DFT results

Crystal	Space group	Case	Method	Remark	mh* (harmonic average over directions) [m0]
C6H4ClAs3	P-1	-	r2SCAN+D3(BJ)	doubtful	1.071
HfVO4	C2/m	-	mBEEF	doubtful	4.066
C6H10S2	P21/c	(001)-plane biaxial strain: +0.75%	r2SCAN+D3(BJ)	-	1.514
C24H16	P21	-	HISS	doubtful	3.252